Calculated properties

an isolated pair of neutral Be and In atoms, lowest electronic state found, positive if the In end is positive
functional: scalar-relativistic r²SCAN
dipole moment function μ(R) at R = 1.5 Å: 0.45 D
dipole moment function μ(R) at R = 1.6 Å: 0.33 D
dipole moment function μ(R) at R = 1.8 Å: 0.18 D
dipole moment function μ(R) at R = 2 Å: -0.11 D
dipole moment function μ(R) at R = 2.2 Å: -0.02 D
dipole moment function μ(R) at R = 2.4 Å: 0.13 D

indium–iridium neutral-atom pair in isolation, lowest electronic state found, positive if the Ir end is positive
functional: scalar-relativistic r²SCAN
dipole moment function μ(R) at R = 1.5 Å: -0.19 D
dipole moment function μ(R) at R = 1.6 Å: -0.87 D
dipole moment function μ(R) at R = 1.8 Å: -0.86 D
dipole moment function μ(R) at R = 2 Å: -0.95 D
dipole moment function μ(R) at R = 2.2 Å: -0.39 D
dipole moment function μ(R) at R = 2.4 Å: -0.17 D

gaseous TiCp2Cl2, name: dichlorobis(cyclopentadienyl)titanium
functional: ωB97M-V without VV10//ωB97X-D3(BJ)
dipole moment: 5.20 D

gaseous Ga(C5H7O3)3 (C5H7O3 has SMILES COC(=O)C=C(C)[O-]), from the crystal with space group P-1, 2 formula units per primitive cell, hypothetical packing copied from the Al analogue
functional: rev-vdW-DF2
dipole moment: 2.70 D
average Ga–O bond length: 1.980 Å